DFT results

compound  symmetry  system  theory  remark  result
Rh6Mg4InGa  No. 139  -  DFT-HSE06  -  average volume per atom 14.7 Å^3/atom
MgYAl4  No. 164  gold on the magnesium site, 1 out of 6  DFT-r2SCAN  -  mean density of states in a window of roughly ±0.4 eV centred on E_F 0.406 states/eV per atom
SrBiSe2F  P4/nmm  sheet, 2 layers  r²SCAN+D4  -  IP 5.32 eV
L12 TiCo3  Pm-3m  -  SCAN  doubtful  mean density of states in a window of roughly ±0.4 eV centred on E_F 0.590 states/eV per atom; spin polarization P close to the Fermi level -83.96 %; largest on-site spin moment 1.273 μB
Zn2GaNO2  No. 36  -  DFT-PBEsol  -  conduction-band effective mass 0.15 m_e
CaAu3Zn3  -  slab model of the (0001) surface, slab thickness of about 10 Å, indexed in the ordered cell, Ca atoms nearest the surface replaced with Ba  DFT-PBEsol  -  average nearest-neighbor distance 2.606 Å; thickness between the outermost atoms 10.37 Å; first-neighbor distance from a substitutional site to the film's host atoms 3.075 Å
PbSnSe2  No. 129  -  DFT-r2SCAN  doubtful: it includes the strain energy of another functional's geometry  E_form -0.53 eV/atom
MgAu8Al2  No. 2  silicon on the aluminum site, 1 out of 6  DFT-r2SCAN  doubtful  substitution energy 1.38 eV
Ti3Rh2In3  P-62m  neutral Rh-on-Ti antisite, 24-atom cell  DFT-HSE06  -  mean density of states in a window of roughly ±0.4 eV centred on E_F 0.465 states/eV per atom
NaGeP  P63mc  neutral H interstitial, 24-atom cell, from the pure elements  revTPSS  doubtful: it includes the strain energy of another functional's geometry  energy of formation 0.87 eV
CaPt2ZnSi  No. 129  -  DFT-r2SCAN  -  lattice parameter along the a axis 4.130 Å; lattice parameter c 10.45 Å
MgFeIr2  Fm-3m  -  DFT-r2SCAN  -  net magnetization 1.05 μ_B/atom